{"formula": "Ti₄O₅", "sg": "#87", "xc": "r2SCAN+rVV10", "density of states N(E) averaged over approximately EF ± 0.2 eV [states/eV per atom]": 0.434}
{"formula": "CrTaN₂", "sg": "#123", "case": "+4.5% (001) biaxial strain, out-of-plane dimension fixed", "xc": "DFT-LDA", "density of states N(E) averaged over approximately EF ± 0.2 eV [states/eV per atom]": 0.492, "Fermi velocity averaged over the Fermi surface [10⁵ m/s]": 5.719, "spin polarisation near the Fermi level [%]": 9.77, "largest single-site spin moment (m_max) [Bohr magnetons]": 2.416}
{"formula": "Al₂NaAs₂", "sg": "#166", "xc": "DFT-LDA", "density of states N(E) averaged over approximately EF ± 0.2 eV [states/eV per atom]": 0.194}
{"formula": "InPdK", "sg": "#216", "xc": "PBE+rVV10L", "density of states N(E) averaged over approximately EF ± 0.2 eV [states/eV per atom]": 0.534}
{"formula": "MnP-type CoAs", "xc": "WC", "density of states N(E) averaged over approximately EF ± 0.2 eV [states/eV per atom]": 0.619}
{"formula": "WCu", "sg": "R-3m", "case": "-2.25% biaxial strain in the (0001) plane, other dimensions held", "xc": "DFT (PBEsol)", "density of states N(E) averaged over approximately EF ± 0.2 eV [states/eV per atom]": 0.562, "Fermi velocity averaged over the Fermi surface [10⁵ m/s]": 6.313, "strain energy [meV atom⁻¹]": 31.05, "mean in-plane normal stress in the tension-positive convention [GPa]": -16.55}
{"formula": "Pd₂LaAs₂", "sg": "#123", "xc": "DFT (PBE)", "density of states N(E) averaged over approximately EF ± 0.2 eV [states/eV per atom]": 0.385}
{"formula": "β-tin Ge", "xc": "r2SCAN meta-GGA", "density of states N(E) averaged over approximately EF ± 0.2 eV [states/eV per atom]": 0.368, "Fermi velocity averaged over the Fermi surface [10⁵ m/s]": 14.07}
{"formula": "A15 Nb3Ga", "sg": "Pm-3n", "xc": "WC", "density of states N(E) averaged over approximately EF ± 0.2 eV [states/eV per atom]": 1.563}
{"formula": "TiCoRuSi₆", "sg": "#44", "xc": "DFT (PBE)", "remark": "doubtful", "density of states N(E) averaged over approximately EF ± 0.2 eV [states/eV per atom]": 0.255}
{"formula": "AlCu₂Ag₂", "sg": "#71", "case": "+2.4% (100) biaxial strain, out-of-plane dimension fixed", "xc": "DFT (PBE)", "density of states N(E) averaged over approximately EF ± 0.2 eV [states/eV per atom]": 0.286, "strain energy [meV atom⁻¹]": 11.19, "mean in-plane normal stress in the tension-positive convention [GPa]": 4.840}
{"formula": "Ni₆CoMn", "sg": "#25", "xc": "DFT (PBEsol)", "density of states N(E) averaged over approximately EF ± 0.2 eV [states/eV per atom]": 1.191, "spin polarisation near the Fermi level [%]": -55.44, "largest single-site spin moment (m_max) [Bohr magnetons]": 3.028}
{"formula": "Pr₂O₃", "sg": "#164", "case": "uniaxial strain ∥ [0001]: -0.5%", "xc": "WC", "density of states N(E) averaged over approximately EF ± 0.2 eV [states/eV per atom]": 1.882, "spin polarisation near the Fermi level [%]": 100, "largest single-site spin moment (m_max) [Bohr magnetons]": 1.907}
{"formula": "Ag", "xc": "DFT (PBE)", "density of states N(E) averaged over approximately EF ± 0.2 eV [states/eV per atom]": 0.262, "Fermi velocity averaged over the Fermi surface [10⁵ m/s]": 14.26, "Hill shear modulus [GPa]": 28.48, "E_VRH [GPa]": 77.49, "elastic stiffness constant C11 [GPa]": 112.6, "elastic stiffness constant C12 [GPa]": 82.46, "experiment": "shear modulus 28 GPa (fcc), Young's modulus 75.8 GPa (298 K), C11 124 GPa (single crystal, 300 K), C12 89.7 GPa (single crystal, 293 K, isothermal)"}
{"formula": "VTi₃Si₄", "sg": "#47", "xc": "RPBE", "density of states N(E) averaged over approximately EF ± 0.2 eV [states/eV per atom]": 0.647}
{"formula": "NbTi2MoC4", "sg": "Cmm2", "xc": "DFT-LDA", "density of states N(E) averaged over approximately EF ± 0.2 eV [states/eV per atom]": 0.777}
{"formula": "Pb2Ge2Se3Te3", "sg": "Cm", "case": "+3% biaxial strain in the (001) plane", "xc": "rVV10", "density of states N(E) averaged over approximately EF ± 0.2 eV [states/eV per atom]": 0.602, "strain energy [meV atom⁻¹]": 5.107, "mean in-plane normal stress in the tension-positive convention [GPa]": 0.886}
{"formula": "BiP₃Se₂Te₄", "sg": "#44", "case": "6 GPa", "xc": "TPSS", "density of states N(E) averaged over approximately EF ± 0.2 eV [states/eV per atom]": 0.511}
{"formula": "NiZrSi₂", "sg": "#31", "case": "-1.5% (010) biaxial strain", "xc": "SCAN", "density of states N(E) averaged over approximately EF ± 0.2 eV [states/eV per atom]": 0.259}
{"formula": "TaSiCSn", "sg": "#25", "xc": "revPBE", "density of states N(E) averaged over approximately EF ± 0.2 eV [states/eV per atom]": 0.566, "Fermi velocity averaged over the Fermi surface [10⁵ m/s]": 3.620}
{"formula": "CoFe₂Pd", "sg": "#187", "case": "using the MnFe₂Co cell parameters", "xc": "revTPSS", "density of states N(E) averaged over approximately EF ± 0.2 eV [states/eV per atom]": 1.101, "Fermi velocity averaged over the Fermi surface [10⁵ m/s]": 2.506, "spin polarisation near the Fermi level [%]": -20.57, "largest single-site spin moment (m_max) [Bohr magnetons]": 2.411}
{"formula": "alpha-Zr", "sg": "P63/mmc", "xc": "revPBE+SOC", "density of states N(E) averaged over approximately EF ± 0.2 eV [states/eV per atom]": 0.992}
{"formula": "Ni2Cu2In3Sn", "sg": "Pmm2", "case": "on the lattice of Au2Cu2In3Sn", "xc": "DFT (PBEsol)", "density of states N(E) averaged over approximately EF ± 0.2 eV [states/eV per atom]": 0.587}
{"formula": "ordered TiS₁.₅Se₀.₅", "sg": "#156", "case": "using the Mo₂S₃Se cell parameters", "xc": "DFT-LDA", "density of states N(E) averaged over approximately EF ± 0.2 eV [states/eV per atom]": 0.396}